DFT results

Calculations on an O atom (bonded to 1 Ga and 3 Zn; 3.66 Å from the defect) at an O vacancy (charge +2; the missing O was bonded to 1 In, 1 Ga and 2 Zn; nearest metals Ga at 2.0 Å, Zn at 2.1 Å, Zn at 2.6 Å, In at 2.7 Å and Zn at 3.2 Å) in amorphous phase of In-Ga-Zn-O with 1:1:4 cation stoichiometry with DFT-r2SCAN (remark: not checked against measurements; a learned potential made the glass; includes a lasting rearrangement of the glass; without the cell's charged background, about 0.2 eV higher per unit of positive charge; with the core hole its sign may differ) yield an initial-state O 1s core-level shift (CLS) from the mean O binding energy in the defect-free film of 0.66 eV and an initial-state O 1s core-level shift (CLS) from the same atom's binding energy in the pristine structure of 0.13 eV.
Calculations on Hf on Zn's site near the interface of amorphous HfO2 on amorphous InGaZn4O7 (2.1 Å into the amorphous InGaZn4O7 from interface 1) with TASK (remark: one site in one model; shallow levels aren't counted) yield a charge state stable throughout the band gap of amorphous InGaZn4O7 of 2 e.
Calculations on RuO4 adsorbed on bare anatase TiO2(101) (coverage 0.86 per nm², intact) with RPA+rSE@PBEsol//r2SCAN+rVV10 (remark: not checked against measurements) yield an adsorption energy E_ads (negative = exothermic) of -0.94 eV.
Calculations on the reaction Al(CH3CH(CH2)CH3)F* → Al(CH3CH(CH2)CH3)* + F* on Al/Ir-terminated IrAl(110) with harmonic transition-state theory on r2SCAN+rVV10//rev-vdW-DF2 (remark: the same calculation in rev-vdW-DF2 missed its lab check on barriers) yield a lg(k_fwd/s⁻¹) at 200 °C of 2.3, a lg(k_fwd/s⁻¹) at 300 °C of 4.2, a lg(k_fwd/s⁻¹) at 400 °C of 5.5 and a log10 of the reverse rate constant in s⁻¹ at 300 °C, per site at unit coverages of 11.6.
Calculations on a Ga atom (bonded to 4 O; to 5 O without the defect; 3.67 Å from the defect) at interstitial H (charge -1; as a hydroxyl; nearest metals Ga at 2.4 Å, In at 2.5 Å, Zn at 2.6 Å, In at 2.6 Å and Ga at 3.5 Å) in amorphous InGaZnO4 cooled from the melt at 3 K/ps with LAK on r2SCAN geometries (remark: such values missed their lab check; a learned potential made the glass; metals trap two of the electrons, and in HSE06 such forms are almost never as stable as charge +1; includes a lasting rearrangement of the glass) yield a ⁷¹Ga quadrupole coupling C_Q (eQV_zz/h) of 21.9 MHz.
With ωB97M-V/SMD//B3LYP-D4, we obtain for the oxidation of the Ge–H bond in the Ge cluster model GeH(GeH3)2-H by H2O2 in aqueous solution (1 further explicit water, etchant at 1 mol/L, one-step oxidation) (remark: this method missed its lab check; the change with temperature is unreliable; B3LYP-D4 and ωB97M-V disagree, so the saddle may be misplaced; probably too high, as this functional overestimates saddles with a long O-O bond; ωB97M-V's barriers for Ge and SiGe are far above those from measured etch rates) a ΔG‡ at 80 °C (maximum rise in G from the reactants or any prior minimum) of 171.2 kJ mol⁻¹ and a log₁₀(k_TST/s⁻¹) per bond (80 °C, [etchant] = 1 M) of -12.5.
With harmonic transition-state theory on rev-vdW-DF2, we obtain for isomerization of the cyclic adsorbate cyclo[CCCCH(O)CHCH]* to ring-opened CCHCHCH(O)CC* on Mo(321) (remark: this method missed its lab check on barriers; the barrier may be too low, as DFT didn't follow the whole path) a lg(k_fwd/s⁻¹) at 200 °C of 6.3, a lg(k_fwd/s⁻¹) at 300 °C of 7.5, a lg(k_fwd/s⁻¹) at 400 °C of 8.3 and a common logarithm of the rate constant of the back reaction in s⁻¹ at 300 °C of 2.6.
With B2GP-PLYP-D3(BJ)//ωB97X-D3(BJ), we obtain for the gas-phase dissociative ionization e⁻ + BCl2(OPh) → BCl2⁺ + OPh + 2 e⁻ (remark: not checked against measurements; spin-contaminated) a thermodynamic energy threshold E_thr at 0 K of 12.39 eV.
Calculations on the Si(OH)F2-OSi(OH)3 + HF2⁻ + NH4⁺ reaction (aqueous, Si-O cleavage, SiO2 cluster model) (associative route in 1 M pre-associated etchant with 3 extra explicit solvent waters, an alternative to the lowest-lying route located) with PBE0-D3(BJ)/SMD//B3LYP-D4 (remark: this method missed its lab check) yield a ΔG‡ at 25 °C (maximum rise in G from the reactants or any prior minimum) of 39.7 kJ mol⁻¹.
Calculations on an O atom (bonded to 2 Si at 1.64 Å with an angle of 142°; 4.1 Å from the defect's centre; 0.1 Å into the Si from the interface) at a Si dangling bond (backed by three Si) (charge +1; 1.0 Å into the Si from the interface) in a stack of HfSiO4/Si(001) with PBEsol ΔSCF on HSE06 geometries (remark: atoms' shifts narrowly missed their lab check; one small model of the interface) yield an O 1s core-level shift (CLS) referenced to the same atom in the defect-free cell of 0.19 eV, an O 1s binding-energy shift excluding final-state screening, vs. the same atom with no defect of 0.33 eV and a final-state contribution to the O 1s core-level shift relative to the same atom without the defect of -0.14 eV.
Calculations on a shorted capacitor of polar (Pca21) Hf0.5Zr0.5O2 (001) between W(110) electrodes (8 cation planes thick, ordered alloy, bcc W strained to fit the film, abrupt single-domain model, polarization counted from cubic fluorite, with 1/6 O removed for each outermost cation at its top interface, polarized toward the top interface, at the interface that the polarization points toward) with r2SCAN+rVV10 (remark: not checked against measurements) yield a vertical distance between the outermost film cations and the electrode's surface plane of 2.51 Å, a buckling of the first electrode layer of 0.31 Å, a Bader charge summed over the near half of the electrode, per interface area of -1.02 e/nm², an average Bader charge of the film's outermost O atoms of -1.26 e and a maximum vertical offset Δz of the film's O from its outermost cations (positive toward the electrode) of 0.85 Å.
With rev-vdW-DF2//r2SCAN+rVV10, we obtain for the etch step *AgF + *F → AgF2(g) (the Ag is an adatom, and takes F from the terrace) on (111) surface of silver carrying 3.5 F per nm² on the terrace (surface unit cell of 1.15 nm²) (remark: not checked against measurements; a lower path may exist; the open-shell product is less sure) an overall activation energy with desorption included, taken as the largest climb from any state to a later one of 3.15 eV.
Calculations on Ag on Si's site in diamond cubic Si [Fd-3m] (charge 0, spin 1/2, about Cs symmetry, nucleus: Ag with 4 Si at 2.45 to 2.48 Å, part of the defect, 2.47 Å from the atom with the most spin) with DD-PBE0 on HSE06 geometries (remark: transition-metal guests' couplings missed their lab check; not the lowest state that a search found; not HSE06's ground state; may be spin-contaminated; sensitive to the k-mesh; rough, as it's sensitive to the k-mesh) yield an isotropic hyperfine coupling constant of ¹⁰⁷Ag of 18.5 MHz and a b(¹⁰⁷Ag) (A∥ = a + 2b) of 29.7 MHz.
Calculations on the reaction MoCl5 → MoCl4* + Cl* at a full inhibitor layer of (dimethylamino)trimethylsilane (bound by SiMe3(NMe2) → SiC5H14N* + ½ H2; 1.9 per nm²), less one molecule per cell, on bare Ru(0001) surface (1.57 nm² surface unit cell) with rev-vdW-DF2//r2SCAN+rVV10 (remark: not checked against measurements; its electronic state is in doubt; other bonds change too) yield an energy change of reaction from isolated reactants to adsorbed products of -5.57 eV.
Calculations on interstitial C in α-Al2O3 [R-3c] (charge +2) with DFT-r2SCAN (remark: metastable, as the same atoms form a lower defect) yield an O Bader charge (one atom, 2.8 Å from the defect center) of -1.67 e, an avg. Bader charge (2 Al sites, 2.9 Å from defect center) of 2.51 e, an O Bader charge (one atom, 2.9 Å from the defect center) of -1.67 e, an O Bader charge (one atom, 3.0 Å from the defect center) of -1.67 e, an O Bader charge (one atom, 3.5 Å from the defect center) of -1.67 e and an O Bader charge (one atom, 3.8 Å from the defect center) of -1.68 e.
Calculations on H2 adsorbed on a full inhibitor layer of butylphosphonic acid (bound by BuPO3H2 + OH* → PC4H10O3* + H2O; 0.7 per nm²) on methylated a-SiO2 representing SiOCH, with surface densities of 2.8 nm⁻² for Si-CH3 and 1.4 nm⁻² for OH (1.45 nm² surface unit cell) with ωB97M-V//r2SCAN+rVV10 (remark: r2SCAN+rVV10 missed its lab check on layers' densities and losses; one patch of a glass that a learned potential made; the slab may have a lower form) yield an adsorption energy for molecular (undissociated) adsorption, negative if favourable of -0.11 eV.
Calculations on the reaction HfI4 → HfI3* + I* on hydroxylated monoclinic ZrO2(-111), with 4.5 bridging OH per nm² (1.33 nm² cell) with HSE06-D3(BJ)//r2SCAN+rVV10 (remark: not checked against measurements) yield an energy change of reaction from isolated reactants to adsorbed products of -4.15 eV.
Calculations on P42/nmc-phase HfO2 whose cation sites are 3.12% V and whose anion sites are 1.56% N (σ = 0, single SQS configuration, Hf31VO63N) with DFT-HSE06 (remark: not checked against measurements; the tetragonal cell is distorted, and is tetragonal only on average) yield a calculated Eg (counting any defect levels) of 4.23 eV.
With PBEsol ΔSCF on r2SCAN geometries, we obtain for a Hf atom (bonded to 6 O at 1.99 to 2.28 Å; 3.2 Å into the monoclinic HfO2(010) from the electrode's outer plane) in a stack of monoclinic HfO2(010) between Pt(111) electrodes (remark: atoms' shifts narrowly missed their lab check; one small model of the interface; the shift's zero is unsure by a few tenths of an eV; the frozen core made Hf's shifts 21% too large in test molecules) a core-level shift (CLS) of Hf 4f from its mean binding energy in (010)-oriented monoclinic HfO2 between 3 and 5.5 Å from the metal of -0.75 eV, an initial-state contribution to the Hf 4f core-level shift relative to the mean line position 3 to 5.5 Å from the metal in monoclinic HfO2(010) of -0.65 eV and a final-state (screening) contribution to the Hf 4f binding energy shift with respect to the average in monoclinic HfO2(010) at 3–5.5 Å from the metal of -0.10 eV.
Calculations on SiF3 adsorbed on W(110) with optB88-vdW//rev-vdW-DF2 (remark: the same calculation in rev-vdW-DF2 missed its lab check) yield a formation energy relative to HF(g), SiH4(g) and H2(g) of -5.19 eV.
Calculations on electron-attachment-induced dissociation of gaseous ICl into I⁻ and a neutral chlorine atom with CCSD(T)//ωB97X-D3(BJ) (remark: not checked against measurements) yield a thermodynamic energy threshold E_thr at 0 K of -0.90 eV.
Calculations on Tc replacing Si (Tc_Si) in 4H-SiC (most stable geometry for each charge state) with DFT-r2SCAN (remark: its two charges lie on unlike sites or axes; not checked against measurements) yield a transition level ε(0/-1) measured from the VBM of 1.95 eV, a pressure coefficient of ε(0/-1) − EV of 3 meV/GPa and a pressure derivative of the (0/-1) level depth below the conduction-band minimum of -1 meV/GPa.
Calculations on the gas-phase abstraction Rh(acac)(cod) + H → Rh(cyclo[CH2CH2CHCHCH2CHCHCH])(acac) + H2 (acac: acetylacetonate, cod: 1,5-cyclooctadiene) with PBE0-D3(BJ)//ωB97X-D3(BJ) (remark: the same calculation in ωB97M-V missed its lab check on transition metals' reaction enthalpies) yield a 298 K reaction enthalpy of -57.4 kJ mol⁻¹.
Calculations on randomly distributed substitutional Si on Ru sites in RuSi [Pm-3m] (12% of Ru sites, equivalent to 6.1 per 100 total lattice sites) with DFT-PBEsol (remark: many defects may have changed form on relaxing; not fully relaxed) yield a ρ of 7.86 g/cc and a volume dilatation referred to a perfect lattice of as many sites (uncertain by no less than 0.5 percentage points) of 2.6 %.
Calculations on H trapped at a vacancy in Ni [Fm-3m] (ferromagnetic, vacancies in equilibrium, under 1 bar of H2, if no compound forms) with r2SCAN on rescaled RPBE geometries (remark: not checked against measurements; this functional tends to overestimate metals' moments) yield a log10 of the hydrogen solubility (atoms per host atom) at 100 °C of -21.1, a log10 of the hydrogen solubility (atoms per host atom) at 400 °C of -12.8 and a log10 of the hydrogen solubility (atoms per host atom) at 800 °C of -8.8.
With DFT-HSE06, we obtain for Br replacing Se (Br_Se) in 2H-MoSe2 a nearest-neighbour Br–Mo distance, charge state 0 of 2.58 Å, an off-center displacement of Br (charge state 0) of 0.12 Å, a nearest-neighbour Br–Mo distance, charge state -1 of 2.66 Å and an off-center displacement of Br (charge state -1) of 0.15 Å.
With optB88-vdW on rev-vdW-DF2 geometries, we obtain for an ordered monolayer of the sulfonic acid C18H38O3S (R-SO3H → RSO3* + ½ H2, R = octadecyl) on pristine Co(0001) (surface density 3.17 molecules per nm², 1 in each cell) (remark: not checked against measurements; uncertain by about 0.2 μB) a spin moment of the ferromagnetic slab after coating minus that before of 0.0 μB per molecule.
Calculations on the transition state of the gas-phase reaction Ru(C6H6) + Si(OH)4 → RuH(OSi(OH)3)(C6H6) (triplet path; second reactant: a molecular model of a silanol, in a model with no Si-H; surface modeled: silica) with ωB97X-D3(BJ) (remark: another of the model's groups binds in the highest saddle, which may lie too low) yield a length of the breaking H–O bond of 1.40 Å, a Mayer bond order of the scissile hydrogen–oxygen bond of 0.30, a r(Ru–H) for the bond being formed of 1.63 Å, a Mayer bond order of the forming Ru-H bond of 0.60, a r(Ru–O) for the bond being formed of 2.10 Å and a Mayer bond order of the forming Ru-O bond of 0.43.
With PBEsol + Landauer transport, we obtain for P at the Σ11 (113)[1-10] symmetric tilt grain boundary in fcc Cu (substituting for Cu, 1.18 solute atoms per nm²) (remark: the same calculation in r2SCAN missed its lab check on pure metals' clean boundaries; may not be converged) a ΔRA relative to the clean boundary of 0.111 fΩ m², a specific resistance of 0.176 fΩ m², a mean electron reflectivity of 16.7 % and a Landauer conductance per unit area of 0.9477 ×10¹⁵ S/m².
Calculations on a Re vacancy defect (Vac_Re) in Al6Re [Cmcm] with DFT-r2SCAN (remark: not checked against measurements; a lower path may exist; may not be converged with the cell's size) yield an activation volume for migration along the a axis of 1.6 Å3, an attempt frequency for hops along the a axis (Vineyard theory) of 57 THz and an imaginary mode frequency at the transition state (absolute value), hop along a of 1.7 THz.
With TASK on r2SCAN geometries, we obtain for InGaZnO4 (R3m) containing 1.4×10²¹ cm⁻³ of Sn_Zn defects (11.1% of Zn sites) (crystal with separate Ga and Zn layers, neutral dopants in a periodic supercell, undoped r2SCAN lattice parameters, without SOC) (remark: not checked against measurements) a calculated average in-gap impurity band energy relative to the VBM of 3.14 eV, a calculated lowest energy of the dopant-induced band in the gap, referenced to the top of the valence band of 2.36 eV, a calculated in-gap impurity band top (VBM = 0) of 3.41 eV, a fractional occupation of the impurity band in the band gap of 100 %, a percentage tin character of the dopant-induced band in the gap of 23 % and a projection of the in-gap impurity band onto the atoms adjacent to Sn of 35 %.
With HSE06 on r2SCAN geometries, we obtain for the extrinsic (extra-plane) stacking fault on (111) in InSb [F-43m] (periodic images 49 Å apart) (remark: the cell has little or no gap) a calculated bandgap of the fault-free crystal of 0.251 eV.